MoPt2 (Cmcm, #63), neutral Mo vacancy, 36 atoms/cell; r2SCAN meta-GGA; average outward relaxation of the first-neighbor shell around the defect -0.015 Å; maximum change in position of a host atom 0.058 Å
Ni2AuGa (P4/mmm), neutral Au vacancy, 32-atom cell; r2SCAN meta-GGA; average outward relaxation of the first-neighbor shell around the defect -0.090 Å; maximum change in position of a host atom 0.122 Å
Hf4PtSe6Te4 (P3m1, #156), neutral Se vacancy (site 2 of 6), 45 atoms/cell; r2SCAN+D3(BJ); average outward relaxation of the first-neighbor shell around the defect 0.359 Å; maximum change in position of a host atom 0.390 Å
Pt5SnSb (P4/mmm, #123), neutral Pt vacancy (12-fold site), 28 atoms/cell; r2SCAN meta-GGA; average outward relaxation of the first-neighbor shell around the defect -0.057 Å; maximum change in position of a host atom 0.066 Å
ScCu6O8 (Fm-3m), neutral Sc vacancy, 60-atom cell; r2SCAN meta-GGA; average outward relaxation of the first-neighbor shell around the defect 0.065 Å; maximum change in position of a host atom 0.065 Å
CuMn2InSe4 (I-42m, #121), neutral Cu-on-Se antisite, 32 atoms/cell; DFT (PBEsol); average outward relaxation of the first-neighbor shell around the defect -0.605 Å; maximum change in position of a host atom 0.776 Å
Nb3Ru4Al (P4/mmm, #123), neutral Al-on-Nb antisite (14-fold site), 32 atoms/cell; r2SCAN meta-GGA; average outward relaxation of the first-neighbor shell around the defect -0.104 Å; maximum change in position of a host atom 0.244 Å
Mn3GaVSe8 (R3m), neutral Se vacancy (next to 1 Ga, 2 Mn and 1 V), 26-atom cell; DFT (PBEsol) (remark: doubtful); average outward relaxation of the first-neighbor shell around the defect -0.110 Å; maximum change in position of a host atom 0.719 Å
Ti2Ru4PtAl3 (R3m, #160), neutral Al-on-Ti antisite (next to 6 Al, 1 Pt and 7 Ru), 30 atoms/cell; r2SCAN meta-GGA; average outward relaxation of the first-neighbor shell around the defect -0.005 Å; maximum change in position of a host atom 0.029 Å
Zr3TiSb2As2 (P3m1), neutral Ti-on-As antisite (next to 3 Ti and 3 Zr), 32-atom cell; r2SCAN meta-GGA; average outward relaxation of the first-neighbor shell around the defect -0.007 Å; maximum change in position of a host atom 0.276 Å
Ge8Si5C3 (Cm), neutral Ge-on-C antisite (site 1 of 3), 48-atom cell; r2SCAN meta-GGA; average outward relaxation of the first-neighbor shell around the defect 0.318 Å; maximum change in position of a host atom 0.318 Å
YSc2Al3N6 (P-3m1, #164), neutral Sc vacancy, 48 atoms/cell; r2SCAN meta-GGA; average outward relaxation of the first-neighbor shell around the defect 0.107 Å; maximum change in position of a host atom 0.126 Å
Ti3CrTe8 (R-3m, #166), neutral Cr-on-Ti antisite, 24 atoms/cell; rVV10; average outward relaxation of the first-neighbor shell around the defect -0.046 Å; maximum change in position of a host atom 0.051 Å
ZrFe5Ga7 (Cm, #8), neutral Zr-on-Fe antisite (next to 4 Fe and 6 Ga), 26 atoms/cell; r2SCAN meta-GGA; average outward relaxation of the first-neighbor shell around the defect 0.105 Å; maximum change in position of a host atom 0.259 Å
Sc2CdSnO6 (R3, #146), neutral Sc vacancy (site 1 of 2), 40 atoms/cell; r2SCAN meta-GGA; average outward relaxation of the first-neighbor shell around the defect 0.206 Å; maximum change in position of a host atom 0.385 Å
Cd3Zn2Se4Te (Imm2, #44), neutral Cd vacancy (next to 2 Se and 2 Te), 30 atoms/cell; r2SCAN meta-GGA; average outward relaxation of the first-neighbor shell around the defect -0.363 Å; maximum change in position of a host atom 0.919 Å
CdZn5S5Se (Cm, #8), neutral Zn vacancy (site 4 of 5), 36 atoms/cell; r2SCAN meta-GGA; average outward relaxation of the first-neighbor shell around the defect 0.020 Å; maximum change in position of a host atom 0.096 Å
Nb2Mo3Si10 (Fmmm), neutral Si-on-Mo antisite (site 1 of 2), 45-atom cell; r2SCAN meta-GGA; average outward relaxation of the first-neighbor shell around the defect 0.073 Å; maximum change in position of a host atom 0.247 Å
Mg2IrInO6 (R3), neutral In-on-Ir antisite, 40-atom cell; r2SCAN meta-GGA (remark: not the ground state); average outward relaxation of the first-neighbor shell around the defect 0.157 Å; maximum change in position of a host atom 0.238 Å
ordered Ta0.5Nb0.5C (P31m, #157), neutral Nb vacancy (3-fold site), 36 atoms/cell; r2SCAN meta-GGA; average outward relaxation of the first-neighbor shell around the defect 0.440 Å; maximum change in position of a host atom 0.443 Å
Zr4CuC2N (R-3m), neutral C-on-N antisite, 32-atom cell; r2SCAN meta-GGA; average outward relaxation of the first-neighbor shell around the defect -0.017 Å; maximum change in position of a host atom 0.040 Å
Ag5SnSe6 (C2/m), neutral Ag vacancy (site 1 of 3), 36-atom cell; r2SCAN meta-GGA; average outward relaxation of the first-neighbor shell around the defect 0.086 Å; maximum change in position of a host atom 0.117 Å
Ti6CuGa2 (P-62m, #189), neutral Ga vacancy, 27 atoms/cell; r2SCAN meta-GGA; average outward relaxation of the first-neighbor shell around the defect -0.022 Å; maximum change in position of a host atom 0.765 Å
La2Ni3AgSi4 (P-4m2, #115), neutral Ag-on-Si antisite (site 1 of 3), 30 atoms/cell; r2SCAN meta-GGA; average outward relaxation of the first-neighbor shell around the defect 0.192 Å; maximum change in position of a host atom 0.201 Å